Calculated properties

We ran LAK on r2SCAN geometries on an In atom (neighbours O at 2.04, 2.08, 2.11, 2.14 and 2.19 Å; nearest metal Ga at 2.93 Å; 3.88 Å from the defect) at an O vacancy (charge +2; the missing O was bonded to 1 In and 2 Ga; nearest metals In at 2.1 Å, Ga at 2.6 Å, Ga at 2.7 Å, Ga at 2.8 Å and Zn at 3.0 Å) in InGaZnO₄ in the amorphous phase (remark: such values missed their lab check, which had only other elements; a learned potential made the glass; includes a lasting rearrangement of the glass) and found that its ¹¹⁵In C_Q is 313 MHz and its electric-field-gradient (EFG) asymmetry η is 0.29.
When an In atom (with a share of the trapped electrons; neighbours O at 2.08, 2.09, 2.18 and 2.25 Å; nearest metal In at 3.03 Å; 5.25 Å from the defect) at interstitial H (charge -1; as a hydroxyl; nearest metals In at 2.6 Å, In at 2.6 Å, In at 2.8 Å, In at 2.9 Å and In at 3.0 Å) in amorphous InGaZnO_x (In/Ga/Zn molar ratio 10/1/1) is calculated with r2SCAN meta-GGA (remark: such values missed their lab check, which had only other elements; a learned potential made the glass; it may ionize in a larger cell; metals trap two of the electrons, and in HSE06 such forms are almost never as stable as charge +1; includes a lasting rearrangement of the glass; the sign means little, as η is near 1), the ¹¹⁵In C_Q is -106 MHz and the electric-field-gradient (EFG) asymmetry η is 0.97.
We ran r2SCAN meta-GGA on an In atom (bonded to 5 O; 2.85 Å from the defect) at interstitial H (charge +1; as a hydroxyl; nearest metals Zn at 2.3 Å, Zn at 2.4 Å, In at 2.6 Å, In at 2.6 Å and In at 2.8 Å) in amorphous In-Ga-Zn oxide (In:Ga:Zn = 3:1:2) (remark: such values missed their lab check, which had only other elements; a learned potential made the glass) and found that its ¹¹⁵In C_Q is 208 MHz and its electric-field-gradient (EFG) asymmetry η is 0.57.
When an In atom (bonded to 6 O; 3.95 Å from the defect) at an O vacancy (charge +2; the missing O was bonded to 3 In and 1 Zn; nearest metals In at 2.1 Å, In at 2.2 Å, Zn at 2.4 Å, In at 2.8 Å and Zn at 3.5 Å) in amorphous InGaZnO_x (In/Ga/Zn molar ratio 1/1/2) is calculated with LAK on r2SCAN geometries (remark: such values missed their lab check, which had only other elements; a learned potential made the glass; includes a lasting rearrangement of the glass), the ¹¹⁵In C_Q is -63 MHz.
We ran HSE06 on r2SCAN geometries on an In atom (bonded to 5 O; 3.34 Å from the defect) at interstitial H (charge -1; as H on metal; nearest metals Zn at 1.7 Å, Ga at 1.7 Å, Zn at 2.3 Å, Zn at 2.7 Å and Ga at 3.1 Å) in amorphous InGaZnO_x (In/Ga/Zn molar ratio 4/1/1) (remark: such values missed their lab check, which had only other elements; a learned potential made the glass; usually not the lowest form at this charge) and found that its ¹¹⁵In C_Q is -221 MHz.
We ran r2SCAN meta-GGA on an In atom (bonded to 6 O at 2.04 to 2.40 Å) in amorphous indium zinc oxide with an atomic In:Zn ratio of 5:1 (sample 2, generated by quenching, no defect introduced) (remark: such values missed their lab check, which had only other elements; a learned potential made the glass) and found that its ¹¹⁵In C_Q is -286 MHz and its electric-field-gradient (EFG) asymmetry η is 0.05.
We ran r2SCAN meta-GGA on an In atom (bonded to 5 O and 1 H; to 6 O without the defect; 2.36 Å from the defect) at an O vacancy holding one H (charge -1; as H on metal; the missing O was bonded to 3 In and 1 Ga; nearest metals Ga at 1.3 Å, In at 1.7 Å, In at 2.6 Å, In at 2.6 Å and In at 3.7 Å) in amorphous indium gallium oxide with an atomic In:Ga ratio of 3:1 (remark: such values missed their lab check, which had only other elements; a learned potential made the glass; metals trap two of the electrons, and in HSE06 such forms are almost never as stable as charge +1) and found that its ¹¹⁵In C_Q is 168 MHz and its electric-field-gradient (EFG) asymmetry η is 0.48.
We ran r2SCAN meta-GGA on an In atom (bonded to 6 O; 3.78 Å from the defect) at an O vacancy holding one H (charge -1; as H on metal; the missing O was bonded to 3 In and 1 Ga; nearest metals Ga at 2.3 Å, In at 2.3 Å, In at 2.4 Å, In at 2.5 Å and Zn at 3.1 Å) in amorphous InGaZnO_x (In/Ga/Zn molar ratio 1/2/1) (remark: such values missed their lab check, which had only other elements; a learned potential made the glass; it may ionize in a larger cell; metals trap two of the electrons, and in HSE06 such forms are almost never as stable as charge +1; includes a lasting rearrangement of the glass; the sign means little, as η is near 1) and found that its ¹¹⁵In C_Q is 216 MHz and its electric-field-gradient (EFG) asymmetry η is 0.92.
When an In atom (bonded to 6 O; 2.74 Å from the defect) (the higher in coupling of 2 such) at interstitial H (charge -1; as a hydroxyl; nearest metals Zn at 2.4 Å, Ga at 2.5 Å, In at 2.7 Å, In at 2.7 Å and In at 2.7 Å) in amorphous InGaZnO_x (In/Ga/Zn molar ratio 2/1/3) is calculated with LAK on r2SCAN geometries (remark: such values missed their lab check, which had only other elements; a learned potential made the glass; metals trap two of the electrons, and in HSE06 such forms are almost never as stable as charge +1; includes a lasting rearrangement of the glass), the ¹¹⁵In C_Q is 114 MHz.
We ran r2SCAN meta-GGA on an In atom (bonded to 5 O; to 6 O without the defect; 2.17 Å from the defect) at an O vacancy (charge 0; the missing O was bonded to 4 In; nearest metals In at 1.8 Å, In at 2.2 Å, In at 2.9 Å, In at 3.0 Å and In at 3.1 Å) in In₂O₃ in the amorphous phase (remark: such values missed their lab check, which had only other elements; a learned potential made the glass; it may ionize in a larger cell; includes a lasting rearrangement of the glass; the sign means little, as η is near 1) and found that its ¹¹⁵In C_Q is -258 MHz and its electric-field-gradient (EFG) asymmetry η is 0.91.
We ran HSE06 on r2SCAN geometries on an In atom (bonded to 6 O; 2.61 Å from the defect) at an O vacancy (charge 0; the missing O was bonded to 2 In and 2 Zn; nearest metals Zn at 1.6 Å, Zn at 1.7 Å, In at 1.9 Å, In at 2.6 Å and Ga at 3.4 Å) in amorphous InGaZnO_x (In/Ga/Zn molar ratio 2/1/2) (remark: such values missed their lab check, which had only other elements; a learned potential made the glass) and found that its ¹¹⁵In C_Q is -245 MHz.
We ran r2SCAN with semicore states on an In atom (bonded to 6 O at 2.04 to 2.62 Å) in amorphous In-Ga-Zn oxide (In:Ga:Zn = 1:3:2) (defect-free, quenched sample 5) (remark: such values missed their lab check, which had only other elements; a learned potential made the glass) and found that its ¹¹⁵In C_Q is -243 MHz.